First-principles data

We ran r2SCAN+rVV10 on perovskite BaTiO3 with 2 Na for Ba and 2 Ta for Ti in 8 formula units (one quasi-random cell, stress-free) (remark: not checked against measurements) and found that its energy measured from the phase-separated perovskites 0.75 BaTiO₃ + 0.25 NaTaO₃ is 100.1 meV per formula unit.